{"formula": "Pd9Cu3B5", "sg": "P-62m, #189", "xc": "r2SCAN meta-GGA", "reflectance (450 nm) [%]": 49, "reflectance (550 nm) [%]": 57, "reflectance (633 nm) [%]": 58, "reflectance (650 nm) [%]": 58}
{"formula": "Mg3Zr2Ti2", "sg": "Cmmm, #65", "xc": "r2SCAN meta-GGA", "reflectance (450 nm) [%]": 70, "reflectance (550 nm) [%]": 70, "reflectance (633 nm) [%]": 68, "reflectance (650 nm) [%]": 68}
{"formula": "Cu4AuZn5", "sg": "P4/mmm, #123", "xc": "r2SCAN meta-GGA", "reflectance (450 nm) [%]": 47, "reflectance (550 nm) [%]": 61, "reflectance (633 nm) [%]": 92, "reflectance (650 nm) [%]": 93}
{"formula": "La2IrAu3Ga4", "sg": "P-4m2, #115", "xc": "r2SCAN meta-GGA", "reflectance (450 nm) [%]": 48, "reflectance (550 nm) [%]": 54, "reflectance (633 nm) [%]": 56, "reflectance (650 nm) [%]": 56}
{"formula": "Ca3BiTe4", "sg": "I4/mmm", "xc": "r2SCAN+rVV10", "reflectance (450 nm) [%]": 25, "reflectance (550 nm) [%]": 13, "reflectance (633 nm) [%]": 34, "reflectance (650 nm) [%]": 48}
{"formula": "Mg3CuSn", "sg": "Pmma, #51", "xc": "r2SCAN meta-GGA", "reflectance (450 nm) [%]": 78, "reflectance (550 nm) [%]": 78, "reflectance (633 nm) [%]": 77, "reflectance (650 nm) [%]": 77}
{"formula": "CaPd6Ag6", "sg": "Immm, #71", "xc": "r2SCAN meta-GGA", "reflectance (450 nm) [%]": 50, "reflectance (550 nm) [%]": 53, "reflectance (633 nm) [%]": 59, "reflectance (650 nm) [%]": 60}
{"formula": "CrFe2Ir", "sg": "I4/mmm, #139", "xc": "r2SCAN meta-GGA", "reflectance (450 nm) [%]": 62, "reflectance (550 nm) [%]": 56, "reflectance (633 nm) [%]": 58, "reflectance (650 nm) [%]": 58}
{"formula": "V4Al3", "sg": "I4/mmm, #139", "xc": "r2SCAN meta-GGA", "reflectance (450 nm) [%]": 53, "reflectance (550 nm) [%]": 50, "reflectance (633 nm) [%]": 51, "reflectance (650 nm) [%]": 53}
{"formula": "Sc3MgN", "sg": "Pm-3m, #221", "xc": "r2SCAN meta-GGA", "reflectance (450 nm) [%]": 37, "reflectance (550 nm) [%]": 43, "reflectance (633 nm) [%]": 45, "reflectance (650 nm) [%]": 44}
{"formula": "La4Mg3Pd", "sg": "P4/mmm, #123", "xc": "r2SCAN meta-GGA", "reflectance (450 nm) [%]": 55, "reflectance (550 nm) [%]": 53, "reflectance (633 nm) [%]": 58, "reflectance (650 nm) [%]": 58}
{"formula": "Mo4GaAlC2", "sg": "P-6m2, #187", "xc": "r2SCAN meta-GGA", "reflectance (450 nm) [%]": 41, "reflectance (550 nm) [%]": 44, "reflectance (633 nm) [%]": 60, "reflectance (650 nm) [%]": 62}
{"formula": "W2B3", "sg": "Imm2, #44", "xc": "r2SCAN meta-GGA", "reflectance (450 nm) [%]": 42, "reflectance (550 nm) [%]": 53, "reflectance (633 nm) [%]": 56, "reflectance (650 nm) [%]": 56}
{"formula": "Sc5Pt6Al", "sg": "Immm, #71", "xc": "r2SCAN meta-GGA", "reflectance (450 nm) [%]": 23, "reflectance (550 nm) [%]": 50, "reflectance (633 nm) [%]": 65, "reflectance (650 nm) [%]": 68}
{"formula": "La2PdCuGe2", "sg": "P-6m2", "xc": "r2SCAN meta-GGA", "reflectance (450 nm) [%]": 38, "reflectance (550 nm) [%]": 33, "reflectance (633 nm) [%]": 52, "reflectance (650 nm) [%]": 55}
{"formula": "MgPt4Al3", "sg": "Pmma, #51", "xc": "r2SCAN meta-GGA", "reflectance (450 nm) [%]": 53, "reflectance (550 nm) [%]": 58, "reflectance (633 nm) [%]": 61, "reflectance (650 nm) [%]": 62}